AgGa₂LiSe₃Te [P1] by r2SCAN+SOC → theoretical direct band gap 1.576 eV
Al₃BN₄ [P4̄3m] by r2SCAN meta-GGA → lowest optical-branch frequency at the BZ center (negative for an imaginary mode) 350.1 cm-1, average ε∞ 4.489, direction-averaged n(0) 2.119, birefringence n∥ − n⊥ relative to the optic axis 0.000
Co₂NiPtZr₈ [P422] by EAM (force field) → modulus of rigidity (Hill average) 31.49 GPa, aggregate Young's modulus Y (VRH) 87.31 GPa, C11 150.7 GPa, C12 130.0 GPa, C13 106.3 GPa, C33 167.9 GPa
Cd2La3In [P4/mmm] by HSE06 hybrid DFT (remark: doubtful: it includes the strain energy of another functional's geometry) → ΔEf -0.47 eV/atom
Mo₄TaW₃ [Pmmm], (100) in-plane biaxial strain of +1.5%, no out-of-plane cell relaxation by HSE06 hybrid DFT (remark: without LO-TO splitting) → top zone-centre optical mode 255 cm-1
In₂Pd₃ [P3̄m1] by WC (remark: doubtful: it includes the strain energy of another functional's geometry) → ΔEf -0.38 eV/atom
BaP₄Pt₂ [Immm] by PET-OMat-S (machine-learned potential) → atomic volume 20.3 Å³/atom
AsBiCa₂K₂ [P4mm] by r2SCAN+D3(BJ)-ATM (remark: doubtful) → directionally averaged hole effective mass (harmonic mean) 1.861 m_0
AsBi₂Ga₃ [Cmc2₁], same cell size and shape as Ga₃AsSb₂ by TASK → theoretical band gap Eg 0.00 eV
GaIO₆Pb [P312], biaxial ε∥ = -0.5%, (0001) plane by HSE06 hybrid DFT → theoretical band gap Eg 3.13 eV
gallium arsenide (GaAs) [P4₂/mnm] by r2SCAN meta-GGA → highest Gamma-point phonon wavenumber of the calculated cell 282.0 cm-1
B₂NRh₂Sr [I4/mmm], at 5 GPa by optPBE-vdW → electronic density of states near the Fermi level (within about 0.2 eV) 0.250 states/eV per atom